First-principles data

CuPN$_{2}$ (I-42d) by DFT (LDA) (remark: doubtful: it includes the strain energy of another functional's geometry) => E$_{f}$ -0.60 eV/atom
Mo$_{2}$S$_{2}$SeTe (P3m1) by r2SCAN+D3(BJ) => E$_{f}$ -0.75 eV/atom
Fe$_{4}$Ni$_{2}$AlGa (P-4m2), (2+2) SL by DFT-PBEsol => E$_{f}$ -0.24 eV/atom
TaAlSi (Pmn21), 2 + 2 superlattice by DFT-r2SCAN => E$_{f}$ -0.24 eV/atom
SnZnTe$_{2}$ (P6$_{3}$mc) by DFT (LDA) => E$_{f}$ -0.19 eV/atom
TaRhAu (I4mm) by RPA@r2SCAN => E$_{f}$ -0.35 eV/atom
TaNb$_{2}$Mo$_{3}$ (Cmmm) by PET-OMat-S (machine-learned potential) => E$_{f}$ -0.12 eV/atom
Hf$_{3}$Ti$_{3}$Te$_{4}$Se$_{2}$ (R32), (2+2) SL by PET-MAD-S 1.6 (machine-learned potential) => E$_{f}$ -0.88 eV/atom
TaNbNi$_{3}$ (P2$_{1}$/m), (2+2) SL by MACE-MPA-0 (machine-learned potential) => E$_{f}$ -0.25 eV/atom
AuCu3 (I4/mmm) by PET-OMat-S (machine-learned potential) => E$_{f}$ -0.04 eV/atom; vs experiment: AuCu3 (phase not stated): formation enthalpy -27.5 kJ/mol, or -0.0712 eV/atom (298 K)
Na$_{2}$Sr$_{2}$ZnHgBi$_{2}$ (P-4m2), (1+1) SL by WC => E$_{f}$ -0.52 eV/atom
LaLuO3 (P2/m), 1 + 1 superlattice by DFT-HSE06 => E$_{f}$ -3.51 eV/atom
W$_{4}$RuRhAg$_{2}$ (Pmma), (2+2) SL by DFT-PBEsol => E$_{f}$ 0.37 eV/atom
Hf$_{2}$TaNbCr$_{8}$ (P-4m2), (1+1) SL by DFT-HSE06 => E$_{f}$ 0.64 eV/atom
Nb$_{2}$Cd$_{3}$Ir$_{3}$ (R-3m), (1+1) SL by DFT-r2SCAN => E$_{f}$ 0.05 eV/atom
delafossite CuAlO2 (R-3m) by BLYP (remark: doubtful: it includes the strain energy of another functional's geometry) => E$_{f}$ -2.26 eV/atom